First-principles data

am-InGaZnO<sub>4</sub>, O atom (bonded to 1 In, 1 Ga and 2 Zn; 3.51 Å from the defect) at interstitial H (charge +1; as a hydroxyl; nearest metals Zn at 2.6 Å, In at 2.6 Å, Ga at 2.6 Å, In at 2.7 Å and Zn at 2.8 Å) by HSE06 on r2SCAN geometries (remark: such values missed their lab check; a learned potential made the glass; includes a lasting rearrangement of the glass) -> ¹⁷O quadrupole coupling constant (C_Q) 3.29 MHz